DFT results

Calculations on Si on Ga's site with added H near the interface of Al2O3 on GaN(0001) (at a depth of 0.9 Å in GaN, measured from interface 1 between its Ga face (0001) and Al2O3) with HSE (remark: one site in one model; the passivant doesn't stay bonded at the defect; not checked against measurements) yield a H binding energy, EF at the valence band top of GaN, reference interstitial H 5.1 Å into GaN, positive when bound of 0.86 eV and an energy gained by moving H from an interstitial site 5.1 Å into GaN to the bound site, EF at the gap centre of GaN of 0.86 eV.

Calculations on a Ga vacancy with added H near the interface of Al2SiO5 on GaN(0001) (3.5 Å into the GaN from interface 1, the Ga face, (0001), of GaN against Al2SiO5) with r²SCAN (remark: one site in one model; the defect moves or rebonds away from this site; includes a wider rearrangement of the stack; not checked against measurements) yield an energy gained by moving H from an interstitial site 5.1 Å into GaN to the bound site, EF at the gap centre of GaN of 3.25 eV.